First-principles data

formula  space group  theory  remark  result
WMnFe4  P63mc  SevenNet-0 (machine-learned potential)  without LO-TO splitting  highest Γ-point phonon frequency 398 1/cm
Ag4GeSiSb4  Amm2  DFT (LDA)  -  average DOS within approximately ±0.2 eV of the Fermi level 0.342 states/eV per atom